1. La2Pd3PtSn2 (P3m1): r2SCAN electric field gradient V<sub>zz</sub> at Pt 18.0 ×10²¹ V/m², EFG asymmetry (Pt) 0.00
2. Dion–Jacobson layered perovskite CsBiNb2O7: r2SCAN √⟨u_a²⟩ of Nb at 298 K 0.077 angstrom, b-axis RMS displacement of Nb at 298 K 0.066 angstrom, 298 K rms displacement ⟨u_c²⟩^(1/2) of niobium atoms 0.066 angstrom, √⟨u_a²⟩ of O at 298 K 0.102 angstrom, b-axis RMS displacement of O at 298 K 0.097 angstrom, 298 K rms displacement ⟨u_c²⟩^(1/2) of oxygen atoms 0.098 angstrom
3. Ga<sub>4</sub>SnS<sub>7</sub> (Pc): r2SCAN polaron mass for holes 4.4 m_0
4. GdIr<sub>3</sub>B<sub>2</sub> (P6/mmm): r2SCAN electric field gradient V<sub>zz</sub> at Ir 5.76 ×10²¹ V/m², EFG asymmetry (Ir) 0.23
5. OsO<sub>3</sub>F<sub>2</sub> (P2<sub>1</sub>/c), 189Os Mössbauer effect: r2SCAN+rVV10 osmium nuclear quadrupole coupling e²Qq -26.51 mm/s, electric field gradient V<sub>zz</sub> at Os -37.2 ×10²¹ V/m², EFG asymmetry (Os) 0.38
6. AgScS2 (P-3m1), Mn on Sc's site, in the growth that favours it most: r2SCAN with HSE06 band edges formation energy E<sub>f</sub> of the defect with charge +1 for a Fermi level at the top of the valence band 0.01 eV, formation energy E<sub>f</sub> of the defect with charge 0 for a Fermi level at the top of the valence band 0.49 eV, formation energy E<sub>f</sub> of the defect with charge -1 for a Fermi level at the top of the valence band 1.24 eV
7. TiVMn2 (P4/mmm): r2SCAN Curie temperature (Tc) 1970 K, mean-field ordering temperature 2890 K, Curie-Weiss temperature θ<sub>CW</sub> -3900 K, magnon energy bandwidth 1090 meV, spin-wave stiffness 4420 meV Å², exchange stiffness 36 pJ/m
8. Ni<sub>2</sub>Rh<sub>3</sub>Pt<sub>4</sub> (C2/m): r2SCAN with spin–orbit coupling orbital moment per Ni atom (M ∥ a) 0.048 Bohr magnetons, nickel orbital moment m<sub>orb</sub> for the [0.30 0 1] spin direction 0.022 Bohr magnetons
9. Li<sub>4</sub>PdCrO<sub>6</sub> (C2): r2SCAN with spin–orbit coupling MAE per unit volume 0.22 MJ/m³, magneto-crystalline anisotropy energy E<sub>MCA</sub> 0.14 meV per magnetic atom, anisotropy field B<sub>a</sub> 2.5 T, magnetic hardness parameter 2.36, theoretical maximum energy product 10 kJ/m³
10. ordered Cd<sub>0.8</sub>Zn<sub>0.2</sub>O (R3m): HSE06 with spin–orbit coupling undoped thermopower at 600 K with ∇T along a -714 μV/K, undoped thermopower at 900 K with ∇T along a -474 μV/K, S<sub>c</sub> (undoped, 600 K) -878 μV/K, S<sub>c</sub> (undoped, 900 K) -576 μV/K
11. SrAuSb (P63/mmc): r2SCAN+rVV10 magnitude of the Au quadrupole coupling constant 527 MHz, highest zero-field quadrupole resonance frequency of the Au nuclei 263 MHz, magnitude of the Sb quadrupole coupling constant 297 MHz, highest zero-field quadrupole resonance frequency of the Sb nuclei 89.0 MHz
12. Y3Si5 on AlGaN2(000-1): r2SCAN specific interfacial energy 0.37 J/m²
13. PtTeSe on PdSe2: r2SCAN+rVV10 dipole-induced potential step at the interface 0.127 eV
14. Na<sub>5</sub>Y<sub>4</sub>Si<sub>4</sub>O<sub>16</sub>F (I-4): r2SCAN (remark: signs depend on the cell's orientation) r13 Pockels coefficient -0.17 pm/V
15. VRhPd (Cmcm): r2SCAN with spin–orbit coupling orbital moment per V atom (M ∥ a) 0.005 Bohr magnetons, orbital moment per Rh atom (M ∥ a) 0.016 Bohr magnetons, μ<sub>orb</sub> of Rh (spins ∥ c) 0.013 Bohr magnetons
16. Ca<sub>2</sub>CrSbO<sub>6</sub> (P2<sub>1</sub>/c): r2SCAN with spin–orbit coupling MAE per unit volume 0.0057 MJ/m³